Calculated properties

With a mean-field microkinetic model on RPBE//rev-vdW-DF2 (worse than guessing on published processes), we obtain for thermal ALD of CuAl2 on Al/Cu-terminated θ-CuAl2(101) from Cu(P(CH3)3)Cp, then AlH3(N(CH3)3) (doses: 10 Pa for 2 s then 100 Pa for 10 s, with 5 s purges) (remark: this model missed its lab check; the precursor already loosens a ligand as it lands; the model has no sink for the precursor's carbon, so any that stays limits growth; saturation is unsure, as dense layers rebuild the surface; the cycles deposit an excess of the co-reactant's metal, off the film's composition; the amount may depend on the film's assumed reach; the co-reactant alone keeps depositing its own metal) a net Al growth per cycle (400 °C) of 1600 atoms/nm² and a net Cu growth per cycle (400 °C) of 10 atoms/nm².